PBE0-D3(BJ)//ωB97X-D3(BJ) run on reactant complex of the gas-phase ligand exchange B(CH3)3 + SiH3N(CH3)2 → B(CH3)2(N(CH3)2) + SiH3CH3, 2S+1 = 1 (remark: not checked against measurements) finished: ΔH(298 K) relative to separated reactants = -42.1 kJ/mol
PBE0-D3(BJ)//ωB97X-D3(BJ) run on the product complex of the gas-phase protolysis Ir(acac)(CO)2 + HBr → IrBr(CO)2 + Hacac, singlet; Hacac: acetylacetone (enol), acac: acetylacetonate (remark: not checked against measurements) finished: ΔH(298 K) relative to separated reactants = -62.9 kJ/mol
PBE0-D3(BJ)//ωB97X-D3(BJ) run on the product complex of the gas-phase ligand exchange Cu(dmap)2 + AlH(CH3)2 → CuH(dmap) + Al(dmap)(CH3)2, doublet; dmap: 1-dimethylamino-2-propoxide (remark: not checked against measurements) finished: ΔH(298 K) relative to separated reactants = -249.3 kJ/mol
ωB97M-V//ωB97X-D3(BJ) run on initial complex formed between Ta(NH₂)₂I₃ and NH₃ in the gas phase before protolytic cleavage to Ta(NH₂)₃I₂ and HI, 2S+1 = 1 (remark: not checked against measurements) finished: ΔH(298 K) relative to separated reactants = -110.5 kJ/mol